DFT results

optB88-vdW//rev-vdW-DF2 gives CH4 adsorbed on Si-terminated ZrSi2(021) (axes c < a < b) (remark: the same calculation in rev-vdW-DF2 missed its lab check on binding energies) a harmonic Gibbs free energy of adsorption at 10 Pa and 200 °C of 0.62 eV, a harmonic Gibbs free energy of adsorption at 10 Pa and 300 °C of 0.77 eV and a harmonic Gibbs free energy of adsorption at 10 Pa and 400 °C of 0.91 eV.
RPBE predicts that adsorbed N₂H₄ on clean TiN(100) (molecular adsorption, coverage 0.86 nm⁻²) (remark: the same calculation in r2SCAN+rVV10 missed its lab check; the program warned about an electronic state) has an adsorption energy, negative when adsorption is favourable of -0.44 eV.
CCSD(T)//ωB97X-D3(BJ) predicts that the gas-phase dissociative electron attachment e⁻ + ScO(OH) → Sc(OH)⁻ + O (remark: not checked against measurements) has a thermochemical threshold at 0 K of 6.16 eV.
r²SCAN gives the W(Hf)–Vac(Hf) center in monoclinic HfO₂ [P2₁/c, no. 14] (lowest-energy structure taken separately for each charge) (remark: not checked against measurements) a transition level ε(3-/2-) measured from the VBM of 3.29 eV, a pressure dependence of the (-2/-3) level above EV, d(ET − EV)/dP of 15 meV/GPa and a linear pressure coefficient of E_CBM − ε(-2/-3) of -10 meV/GPa.
RPBE//r2SCAN+rVV10 predicts that the reaction Si-H* + BCl3 → Si-BCl2* + HCl (ligand exchange on a hydrogen-ended surface) on hydrogen-terminated (100) surface of Si₀.₅Ge₀.₅ (2×1 reconstruction, one H per dimer atom) (surface supercell of 1.22 nm²) (remark: not checked against measurements; one random arrangement of the alloy) has an Ea (relative to the adsorbed state) of 1.70 eV, a transition state energy with respect to the isolated reactants of 1.91 eV, a reverse reaction barrier relative to the adsorbed product state of 0.94 eV and an energetic span δE, max(Ej − Ei) with state j after state i, desorption included of 1.91 eV.
LC-ωPBE-D3(BJ)/SMD//B3LYP-D4 predicts that the reaction H₃PO₄ + SiH(OH)₂(NHSiH₃) → SiH₃(NH₂) + P(O)(OH)₂(OSiH(OH)₂) in water (un-ionized molecules at 1 M in pure water, without explicit solvation) (remark: checked against only a few measurements) has a ΔrG(25 °C) of -28.3 kJ mol⁻¹.
HISS predicts that an O vacancy with added S near the interface of amorphous Al2O3 on amorphous InGaZnO4 (0.4 Å into the amorphous Al2O3 from interface 2) (remark: one site in one model; a metastable level in HSE06; a nearby site is lower; a lower state of another sort isn't counted; includes a wider rearrangement of the stack; the same calculation in HSE06 missed its lab check) has a trap energy ET − EV for the +1/0 transition, with respect to the a-InGaZnO₄ valence band of 1.60 eV.
r²SCAN predicts that an O atom (bonded to 1 In, 1 Ga and 2 Zn; 3.26 Å from the defect) at an O vacancy holding one H (charge -1; as H on metal; the missing O was bonded to 1 In, 2 Ga and 1 Zn; nearest metals Ga at 1.9 Å, Ga at 2.2 Å, In at 2.3 Å, Ga at 2.9 Å and Zn at 3.0 Å) in low-density amorphous InGaZnO₄ (4.75 g/cm³) (remark: such values missed their lab check; a learned potential made the glass; metals trap two of the electrons, and in HSE06 such forms are almost never as stable as charge +1; the sign means little, as η is near 1) has a C_Q (e²qQ/h) of ¹⁷O of -1.80 MHz and an asymmetry ηQ of the quadrupole coupling tensor of 0.96.
LAK on r2SCAN geometries gives a Ga atom (neighbours O at 1.84, 1.84 and 1.87 Å; nearest metal Zn at 2.79 Å; 1.93 Å from the defect) with the most spin in its sphere at an O vacancy holding one H (charge 0; as H on metal; the missing O was bonded to 2 Ga and 1 Zn; nearest metals Zn at 1.4 Å, Ga at 1.9 Å, Ga at 2.3 Å, Zn at 3.1 Å and Zn at 3.7 Å) in a-InGaZnO (In:Ga:Zn = 1:3:2) (remark: not checked against measurements; a learned potential made the glass; the isotropic part lacks core polarization; this form is never the stable one in HSE06) an isotropic ⁶⁹Ga hyperfine interaction A_iso of 1393 MHz, a principal ⁶⁹Ga hyperfine coupling constant of smallest magnitude of 1318 MHz, an intermediate-magnitude principal value of the ⁶⁹Ga hyperfine tensor of 1320 MHz and a ⁶⁹Ga hyperfine principal value (largest in magnitude) of 1540 MHz.
rev-vdW-DF2 gives Ni(cyclo[CCHCHCHCH])(CH2CHCH2) adsorbed on Al/Ni-terminated NiAl(110) a shortest Ni-Ni bond length at the adsorbate/surface interface of 2.41 Å, a d_min(Ni–Al), adsorbate Ni to surface Al of 2.71 Å, a d_min(C–Ni), adsorbate C to surface Ni of 2.03 Å, a d_min(C–Al), adsorbate C to surface Al of 2.24 Å, a longest Ni-C bond length in the adsorbate of 2.10 Å and a length of the longest C-C bond within the adsorbed species of 1.48 Å.
r2SCAN-D4//ωB97X-D3(BJ) predicts that the dissociation of BHF into BH and F in the gas phase (remark: not checked against measurements) has a BDE(0 K) of 6.81 eV.
ωB97M-V//ωB97X-D3(BJ) gives gaseous AlCl2(dmae) (name: dichloro(2-dimethylaminoethoxo)aluminium) (remark: not checked against measurements; the ion is at best metastable) an anion vertical detachment energy of 1.38 eV.